First-principles data

- α-Al2O3 in R-3c, lanthanum-gallium pair (La_Al–Ga_Al), charge +2, spin 1, about C1 symmetry, nucleus: O with 2 Al at 1.89 to 1.94 Å, 1 Ga at 1.94 Å, 1 O at 2.17 Å and 1 La at 2.23 Å, 2.17 Å from the atom with the most spin: HSE06 isotropic ¹⁷O hyperfine coupling a -30.8 MHz, axial ¹⁷O hyperfine coupling b (A∥ = a + 2b) -23.8 MHz, quadrupole coupling eQVzz/h of ¹⁷O -3.85 MHz, field-gradient asymmetry η 0.54, net spin on the atom (in its Voronoi cell) 0.277 electrons, net s spin on the atom (in its PAW sphere) 0.009 electrons
- monoclinic ZrO2, platinum-for-zirconium substitution, charge -3, spin 1/2, about C1 symmetry, nucleus: O with 1 Pt at 2.03 Å and 3 Zr at 2.07 to 2.23 Å, 2.03 Å from the atom with the most spin: r²SCAN on HSE06 geometries (remark: this charge is never the stable one; in a test radical the isotropic part was over 25% off the all-electron value) isotropic ¹⁷O hyperfine coupling a -10.0 MHz, axial ¹⁷O hyperfine coupling b (A∥ = a + 2b) -2.44 MHz
- monoclinic HfO2 in P21/c, In on Hf's site next to N on O's site, charge -1, spin 1/2, on the O site with 3 Hf at a mean 2.08 Å, about C1 symmetry, nucleus: O with 4 Hf at 2.14 to 2.26 Å, 2.99 Å from the atom with the most spin: DD-PBE0 on HSE06 geometries (remark: this charge is never the stable one) isotropic ¹⁷O hyperfine coupling a -4.74 MHz, axial ¹⁷O hyperfine coupling b (A∥ = a + 2b) -2.28 MHz, net spin on the atom (in its Voronoi cell) 0.014 electrons
- β-Ga2O3 in C2/m, Fe on Ga's site, charge -1, spin 2, on the Ga site with 6 O at a mean 2.00 Å, about Cs symmetry, nucleus: O with 3 Ga at 1.84 to 2.04 Å and 1 Fe at 2.10 Å, 2.1 Å from the atom with the most spin, mean of 3 alike: DD-PBE0 on HSE06 geometries isotropic ¹⁷O hyperfine coupling a -9.25 MHz, axial ¹⁷O hyperfine coupling b (A∥ = a + 2b) -1.77 MHz, net spin on the atom (in its Voronoi cell) 0.037 electrons
- HfZrO4 in Pc, F on O's site next to W on Hf's site, polar orthorhombic phase, Hf and Zr in alternate (001) planes, charge -1, spin 1, on the O site with 2 Hf and 1 Zr at a mean 2.11 Å, about C1 symmetry, nucleus: O with 2 Zr at 2.13 to 2.25 Å, 1 W at 2.15 Å and 1 Hf at 2.21 Å, 2.15 Å from the atom with the most spin: HSE06 isotropic ¹⁷O hyperfine coupling a -2.83 MHz, axial ¹⁷O hyperfine coupling b (A∥ = a + 2b) 2.52 MHz, quadrupole coupling eQVzz/h of ¹⁷O 1.38 MHz, field-gradient asymmetry η 0.57, net spin on the atom (in its Voronoi cell) 0.085 electrons, net s spin on the atom (in its PAW sphere) 0.001 electrons
- alpha-quartz GeO2 in P3121, hafnium-for-germanium substitution, charge +1, spin 1/2, about C1 symmetry, nucleus: O with 1 Ge at 1.85 Å and 1 Hf at 2.11 Å, with the most spin: r²SCAN on HSE06 geometries (remark: in a test radical the isotropic part was over 25% off the all-electron value) isotropic ¹⁷O hyperfine coupling a -80.0 MHz, axial ¹⁷O hyperfine coupling b (A∥ = a + 2b) -103 MHz
- alpha-quartz SiO2 in P3221, Al on Si's site next to interstitial Na, charge +1, spin 1/2, about C1 symmetry, nucleus: O with 2 Si at 1.61 to 1.62 Å, 4.97 Å from the atom with the most spin: HSE06 (remark: HSE06, which gave the structure, may spread the hole too far) isotropic ¹⁷O hyperfine coupling a -3.71 MHz, axial ¹⁷O hyperfine coupling b (A∥ = a + 2b) -1.91 MHz, quadrupole coupling eQVzz/h of ¹⁷O -5.40 MHz, field-gradient asymmetry η 0.22, net spin on the atom (in its Voronoi cell) 0.010 electrons, net s spin on the atom (in its PAW sphere) 0.001 electrons
- MgO in Fm-3m, B on Mg's site next to a vacancy of O, charge +2, spin 1/2, about Cs symmetry, nucleus: O with 6 Mg at 2.06 to 2.17 Å, 3.67 Å from the atom with the most spin, mean of 2 alike: r²SCAN on HSE06 geometries (remark: in a test radical the isotropic part was over 25% off the all-electron value) isotropic ¹⁷O hyperfine coupling a -17.3 MHz, axial ¹⁷O hyperfine coupling b (A∥ = a + 2b) -3.16 MHz